Calculated properties

- trigonal Fe2Si in No. 164, +1% biaxial strain in the (0001) plane: HSE06 calculated band gap 0.00 eV
- trigonal ErAlSi2 in No. 164: HISS calculated band gap 0.00 eV
- WCl6 in P-31m, on the lattice of TcCl6: r²SCAN+rVV10 calculated band gap 1.61 eV
- Fe3Al in Fm-3m, +2% biaxial strain in the (111) plane: SCAN+rVV10 calculated band gap 0.00 eV; vs expt.: unstrained Fe3Al (Fm-3m): band gap 0 eV (metallic, no gap)
- Rb2TaBr6 in Fm-3m, on the lattice of K2TaBr6: GGA-PBEsol calculated band gap 0.00 eV
- hexagonal LiEuBi in No. 194, on the lattice of LiBaBi: MGGAC (remark: doubtful: so small a gap may close between the k-points) calculated band gap 0.04 eV
- monoclinic Zn2Sb2O7 in No. 12, -1.2% uniaxial strain along [001]: r²SCAN (remark: doubtful: the cell may not be fully relaxed) calculated band gap 2.01 eV
- tetragonal Nb5Pt2 in No. 139: HSE06 calculated band gap 0.00 eV
- triclinic C2H6N10O2 in No. 2, at 6 GPa: DD-RSH-CAM calculated band gap 5.54 eV
- InNbP2O8 in C2/m, at 9 GPa: HSE06 calculated band gap 1.26 eV
- monoclinic CdSn5Te6 in No. 12, +3% biaxial strain in the (001) plane, other dimensions held: SCAN calculated band gap 0.00 eV
- ZnLa2C2 in I4/mmm, on the lattice of MgLa2C2: GGA-PBEsol calculated band gap 0.00 eV